Simulation summary

compound	case	functional	remark	result
previously adsorbate-free (110) face of GaAs loaded with 0.7 HCl per square nanometer	cell area 1.35 nm²	r²SCAN+rVV10	from a provisional projection	mean ICOHP of the intact back bonds to Ga before the modification (surface As bonded to 1 H of the added atoms) -5.25 eV; mean ICOHP of the intact back bonds to Ga after the modification (surface As bonded to 1 H of the added atoms) -4.79 eV
GaN(0001) with 75% of the surface Ga atoms terminated by OH and 25% by H2O, after adsorption of 1.9 HF/nm²	cell area 1.05 nm²	r²SCAN+rVV10	a rebuilt layer, which a real surface needn't reach; from a provisional projection; the polar slab has an unscreened field; the starting surface has a lower form	mean ICOHP of the intact back bonds to Ga before the modification (surface N bonded to 1 H of the added atoms) -5.75 eV; mean ICOHP of the intact back bonds to Ga after the modification (surface N bonded to 1 H of the added atoms) -5.64 eV